DFT results

bare NiSi(010), in the setting Pnma, whose b is the shortest axis, reaction Ru(dmbd)(CO)3 → Ru(dmbd)(CO)2* + CO* (Ru(dmbd)(CO)3 = tricarbonyl(2,3-dimethylbutadiene)ruthenium), 1.13 nm² cell by r2SCAN+rVV10 (remark: this method missed its lab check on barriers; a lower, reacted state exists; includes a rearrangement of the surface; the slab has a lower form) -> activation barrier (from the adsorbed state) 0.50 eV
O-Ru(C5H5)(CO)2*-bearing amorphous Ta2O5 (4.7 OH per nm²) from O-H* + Ru(C5H5)(C2H5)(CO)2 → O-Ru(C5H5)(CO)2* + C2H6, reaction Ru(C5H5)(CO)2* + H2 → RuH(CO)2* + CpH, simulation cell cross-section 1.27 nm² by optB88-vdW//r2SCAN+rVV10 (remark: not checked against measurements; a higher saddle may lie on the way; one patch of a glass that a learned potential made; the slab has a lower form) -> activation barrier (from the adsorbed state) 1.42 eV, transition-state energy (relative to the separated reactants) 1.31 eV
O-Ru(EtCp)*-modified a-TiO2 (4.1 OH per square nanometre), the chemisorbed product of O-H* + Ru(EtCp)(NC4H4) → O-Ru(EtCp)* + pyrrole, reaction Ru(EtCp)* + H2 → RuH(EtCp)* + H* (with that H on an atom that held the fragment), simulation cell cross-section 1.46 nm² by r2SCAN+rVV10 (remark: not checked against measurements; one patch of a glass that a learned potential made) -> activation barrier (from the adsorbed state) 1.34 eV, transition-state energy (relative to the separated reactants) 1.05 eV
pristine (100) surface of TiN, reaction Mo(cht)(CO)3 → C10H7MoO3* + H* (by C-H scission, on the surface's metal atoms; Mo(cht)(CO)3 = tricarbonyl(cycloheptatriene)molybdenum) at a full inhibitor layer of 3-hexyne (bound by hexyne → C6H9* + ½ H2; 2.8 per nm²), less one molecule per cell,, simulation cell cross-section 1.78 nm² by rev-vdW-DF2//r2SCAN+rVV10 (remark: not checked against measurements; from a constrained structure, not a true saddle; its electronic state is in doubt; other bonds change too) -> activation barrier (from the adsorbed state) 1.52 eV
amorphous HfO2 surface with an OH density of 6.7 nm⁻², reaction O-H* + SiMe2(nOct)(NMe2) → O-SiMe2(nOct)* + HNMe2 (SiMe2(nOct)(NMe2) = (dimethylamino)dimethyl(octyl)silane), simulation cell cross-section 2.39 nm² by optB88-vdW//r2SCAN+rVV10 (remark: r2SCAN+rVV10 missed its lab check on barriers; a lower path may exist; includes a rearrangement of the surface; one patch of a glass that a learned potential made) -> activation barrier (from the adsorbed state) 1.52 eV
bare Co(0001) surface, reaction HfCp2Cl2 → C10H9Cl2Hf* + H* (by C-H scission; HfCp2Cl2 = dichlorobis(cyclopentadienyl)hafnium), simulation cell cross-section 0.84 nm² by r2SCAN+rVV10 (remark: this method missed its lab check on barriers; crowded by its periodic images; the adsorbed molecule has a nearly broken bond) -> activation barrier (from the adsorbed state) 0.66 eV
bare Ru(0001) surface, reaction Rh(acac)3 → C15H20O6Rh* + H* (by C-H scission; Rh(acac)3 = tris(acetylacetonato)rhodium), simulation cell cross-section 1.57 nm² by optB88-vdW//r2SCAN+rVV10 (remark: r2SCAN+rVV10 missed its lab check on barriers; crowded by its periodic images; the adsorbed molecule has a nearly broken bond) -> activation barrier (from the adsorbed state) 0.89 eV
bare TiSi2(001) in the C54 phase, reaction C5H13O2Si* + H2O → C5H14O3Si + H* at a full inhibitor layer of trimethoxy(propyl)silane (bound by Si(nPr)(OMe)3 → SiC5H13O2* + CH3O*; 1.3 per nm²), simulation cell cross-section 1.57 nm² by RPBE//r2SCAN+rVV10 (remark: r2SCAN+rVV10 missed its lab check on layers' densities and losses; a higher saddle may lie on the way; other bonds change too; the slab has a lower form) -> activation barrier (from the adsorbed state) 1.22 eV, transition-state energy (relative to the separated reactants) 0.67 eV
disordered RuO2 layer on Ru(0001), with 3.8 OH per nm² (a model of ruthenium's native oxide), reaction O-H* + Ti(NMe2)4 → O-Ti(NMe2)3* + HNMe2 (Ti(NMe2)4 = tetrakis(dimethylamido)titanium), 1.57 nm² cell by r2SCAN+rVV10 (remark: this method missed its lab check on barriers; a structure isn't fully relaxed; includes a change of the surface's moments; includes a rearrangement of the surface; one patch of a glass that a learned potential made) -> activation barrier (from the adsorbed state) 0.49 eV
wurtzite CoO(0001) with 5.7 bridging OH per nm² (a model of cobalt's native oxide), carrying the product of Mo(CO)6 → Mo(CO)5* + CO, reaction Mo(CO)5* + H2 → Mo(CO)4(H2)* + CO, simulation cell cross-section 1.40 nm² by optB88-vdW//r2SCAN+rVV10 (remark: not checked against measurements; a lower path may exist; the ligand could probably leave far faster unaided; this method nearly closes the oxide's gap) -> activation barrier (from the adsorbed state) 0.52 eV, transition-state energy (relative to the separated reactants) 0.41 eV
amorphous WO3 with 4.1 OH per nm² (a model of tungsten's native oxide), carrying the product of O-H* + Ru(C6H6)(chd) → O-Ru(C6H6)(chd·H)*, reaction Ru(C6H6)(chd·H)* + H2 → Ru(chd·H)(H2)* + C6H6 (with the co-reactant's H-H bond parted), simulation cell cross-section 1.46 nm² by optB88-vdW//r2SCAN+rVV10 (remark: not checked against measurements; a higher saddle may lie on the way; a lower path may exist; an unconfirmed saddle; one patch of a glass that a learned potential made) -> activation barrier (from the adsorbed state) 0.35 eV, transition-state energy (relative to the separated reactants) 0.23 eV
bare cubic TaN(100), distorted, reaction Hacac → C5H8O2* (in which its C bonds to the surface's N; Hacac = acetylacetone (enol)), simulation cell cross-section 1.54 nm² by r2SCAN+rVV10 (remark: this method missed its lab check on barriers; a structure isn't fully relaxed; the ideal slab's distortion is peculiar to this cell) -> activation barrier (from the adsorbed state) 1.88 eV, transition-state energy (relative to the separated reactants) -1.60 eV
hydroxylated monoclinic ZrO2(-111), with 4.5 bridging OH per nm², carrying the product of O-H* + MoOF4 → O-MoOF3* + HF, reaction MoOF3* + H2 → MoHF3(OH)*, simulation cell cross-section 1.33 nm² by ωB97M-V//r2SCAN+rVV10 (remark: not checked against measurements; includes a rearrangement of the surface) -> activation barrier (from the adsorbed state) 1.48 eV
pristine (100) surface of TiC, reaction HfCp(NMe2)3 → Hf(NMe2)3* + C5H5* (HfCp(NMe2)3 = (cyclopentadienyl)tris(dimethylamido)hafnium), simulation cell cross-section 1.21 nm² by rev-vdW-DF2//r2SCAN+rVV10 (remark: r2SCAN+rVV10 missed its lab check on barriers; a higher saddle may lie on the way; a structure isn't fully relaxed; the saddle covers only part of the step) -> activation barrier (from the adsorbed state) 1.07 eV, transition-state energy (relative to the separated reactants) -0.29 eV
H-terminated Ge(100)-(2×1), one H per surface dimer atom, reaction Ge-H* + PH2(tBu) → Ge-tBu* + PH3 (PH2(tBu) = (tert-butyl)phosphine), simulation cell cross-section 1.28 nm² by HSE06-D3(BJ)//r2SCAN+rVV10 (remark: r2SCAN+rVV10 missed its lab check on barriers; from a constrained structure, not a true saddle) -> activation barrier (from the adsorbed state) 2.13 eV, transition-state energy (relative to the separated reactants) 1.66 eV
AlN(0001), with NH2 on three in four of the top Al atoms and NH3 on the rest, carrying the product of Mo(C6H6)2 → Mo(C6H6)* + C6H6, reaction Mo(C6H6)* + H2 → Mo(H2)* + C6H6 (with the co-reactant's H-H bond parted), simulation cell cross-section 1.00 nm² by rev-vdW-DF2//r2SCAN+rVV10 (remark: not checked against measurements; a lower path may exist; from a constrained structure, not a true saddle; its electronic state is in doubt; the polar slab has an unscreened field; the precursor's own reaction is doubtful) -> activation barrier (from the adsorbed state) 1.71 eV, transition-state energy (relative to the separated reactants) 1.66 eV
Si(100)-(2×1), with one H on each dimer atom, carrying the product of Ru(PhEt)(Et-chd) → Ru(PhEt)* + Et-chd, reaction RuH(PhEt)* + H2 → RuH2(PhEt·H)*, 1.18 nm² cell by HSE06-D3(BJ)//r2SCAN+rVV10 (remark: not checked against measurements; a lower path may exist; the precursor's own reaction is doubtful) -> activation barrier (from the adsorbed state) 1.37 eV, transition-state energy (relative to the separated reactants) 1.25 eV
bare Cu(111) surface, reaction C2H2N3* + H2O → triazole + OH* at a full inhibitor layer of 1,2,4-triazole (bound by triazole → C2H2N3* + ½ H2; 5.4 per nm²), simulation cell cross-section 1.48 nm² by r2SCAN+rVV10 (remark: this method missed its lab check on layers' densities and losses; from a constrained structure, not a true saddle; includes a rearrangement of the surface; other bonds change too) -> activation barrier (from the adsorbed state) 0.35 eV
amorphous Al2O3 with 7.2 OH per nm², reaction C10H23OSi* + H2 → C10H24OSi + H* at a full inhibitor layer of (dimethylamino)dimethyl(octyl)silane (bound by SiMe2(nOct)(NMe2) + H* → SiC10H23* + C2H7N; 2.7 per nm²), 1.11 nm² cell by r2SCAN+rVV10 (remark: this method missed its lab check on layers' densities and losses; crowded by its periodic images; includes a surface proton's move; one patch of a glass that a learned potential made; the slab has a lower form) -> activation barrier (from the adsorbed state) 1.82 eV
bare Mo(110) surface, reaction C2H5* → C2H4 + H* at a full inhibitor layer of iodoethane (bound by EtI → C2H5* + I*; 2.6 per nm²), simulation cell cross-section 1.54 nm² by r2SCAN+rVV10 (remark: this method missed its lab check on layers' densities and losses) -> activation barrier 0.31 eV, reaction energy (to the adsorbed products) -0.01 eV, reaction energy (to the separated products) 1.22 eV, desorption energy of the gaseous product 1.23 eV
bare Pt(111) surface, reaction Ru(dmpd)2 → Ru(dmpd)* + dmpd* (Ru(dmpd)2 = bis(2,4-dimethylpentadienyl)ruthenium), simulation cell cross-section 1.07 nm² by rev-vdW-DF2//r2SCAN+rVV10 (remark: r2SCAN+rVV10 missed its lab check on barriers; a higher saddle may lie on the way; an unconfirmed saddle; its electronic state is in doubt; the adsorbed molecule has a nearly broken bond) -> activation barrier (from the adsorbed state) 1.63 eV
bare W2N(001) isostructural with tetragonal β-Mo2N, reaction Ru(EtCp)2 → C14H17Ru* + H* (by C-H scission, on the surface's metal atoms; Ru(EtCp)2 = bis(ethylcyclopentadienyl)ruthenium), simulation cell cross-section 1.46 nm² by rev-vdW-DF2//r2SCAN+rVV10 (remark: r2SCAN+rVV10 missed its lab check on barriers; crowded by its periodic images; its electronic state is in doubt; the adsorbed molecule has a nearly broken bond; the slab has a lower form) -> activation barrier (from the adsorbed state) 0.20 eV
amorphous SiO2 surface with an OH density of 4.1 nm⁻², reaction O-H* + Ni(dmap)2 → O-Ni(dmap)* + Hdmap (Ni(dmap)2 = bis(1-dimethylamino-2-propoxo)nickel), simulation cell cross-section 1.45 nm² by optB88-vdW//r2SCAN+rVV10 (remark: r2SCAN+rVV10 missed its lab check on barriers; a spin crossing wasn't calculated; a structure isn't fully relaxed; an unconfirmed saddle; its electronic state is in doubt; one patch of a glass that a learned potential made; the path was followed in a higher electronic state; the slab has a lower form) -> activation barrier (from the adsorbed state) 0.52 eV, transition-state energy (relative to the separated reactants) -1.69 eV
GaN(0001) fully covered by OH and H2O in a 3:1 ratio, one per top Ga site, reaction O-H* + Ru(EtCp)2 → O-Ru(EtCp)* + EtCpH (Ru(EtCp)2 = bis(ethylcyclopentadienyl)ruthenium), simulation cell cross-section 1.05 nm² by HSE06-D3(BJ)//r2SCAN+rVV10 (remark: r2SCAN+rVV10 missed its lab check on barriers; a lower path may exist; the polar slab has an unscreened field; the slab has a lower form) -> activation barrier (from the adsorbed state) 2.63 eV, transition-state energy (relative to the separated reactants) 1.78 eV
a-MoO3 with 4.1 OH/nm² (Mo native oxide model), reaction Hf(MeCp)2Me2 → Hf(MeCp)2Me* + Me* (Hf(MeCp)2Me2 = dimethylbis(methylcyclopentadienyl)hafnium), simulation cell cross-section 1.46 nm² by HSE06-D3(BJ)//r2SCAN+rVV10 (remark: r2SCAN+rVV10 missed its lab check on barriers; from a constrained structure, not a true saddle; one patch of a glass that a learned potential made) -> activation barrier (from the adsorbed state) 0.90 eV, transition-state energy (relative to the separated reactants) -0.04 eV
hydroxylated rutile SnO2(110) surface, terminal OH density 4.7 nm⁻² and bridging OH density 4.7 nm⁻², reaction O-H* + MoO2Cl2 → O-MoO2Cl* + HCl, simulation cell cross-section 1.29 nm² by ωB97M-V//r2SCAN+rVV10 (remark: r2SCAN+rVV10 missed its lab check on barriers; sensitive to the slab's thickness) -> activation barrier (from the adsorbed state) 0.79 eV, transition-state energy (relative to the separated reactants) -0.30 eV
H-terminated Si0.5Ge0.5(100)-(2×1) (one H per dimer atom), reaction Ge-H* + MoOCl4 → Ge-MoOCl3* + HCl, simulation cell cross-section 1.22 nm² by optB88-vdW//r2SCAN+rVV10 (remark: r2SCAN+rVV10 missed its lab check on barriers; an electron probably moves on adsorption; one random arrangement of the alloy) -> activation barrier (from the adsorbed state) 0.92 eV
amorphous Si3N4 with 4.3 NH2 and 4.3 NH per nm², carrying the product of Ru(PhEt)(Et-chd) → Ru(PhEt)* + Et-chd, reaction Ru(PhEt)* + H2 → RuH(PhEt·H)*, simulation cell cross-section 1.16 nm² by rev-vdW-DF2//r2SCAN+rVV10 (remark: not checked against measurements; a lower path may exist; a spin crossing wasn't calculated; includes a rearrangement of the surface; its edge-sharing tetrahedra may be unusually reactive; its electronic state is in doubt; one patch of a glass that a learned potential made; the precursor's own reaction is doubtful; the reference surface relaxed to a lower form; the slab has a lower form; the surface rearranged as it relaxed) -> activation barrier (from the adsorbed state) 0.37 eV
hydroxylated (0001) surface of hexagonal La2O3 with 10.0 OH groups per nm², reaction MoO2Cl2 → MoO2Cl* + Cl*, simulation cell cross-section 1.20 nm² by r2SCAN+rVV10 (remark: this method missed its lab check on barriers; a higher saddle may lie on the way; an unconfirmed saddle; includes a surface proton's move; other bonds change too; the slab has a lower form; the surface has many forms, and lower ones may exist) -> activation barrier (from the adsorbed state) 0.12 eV
bare W(110) surface, reaction C4H9S* → C4H9* + S* at a full inhibitor layer of butanethiol (bound by BuSH → C4H9S* + ½ H2; 6.1 per nm²), simulation cell cross-section 1.48 nm² by rev-vdW-DF2//r2SCAN+rVV10 (remark: r2SCAN+rVV10 missed its lab check on layers' densities and losses) -> activation barrier 0.46 eV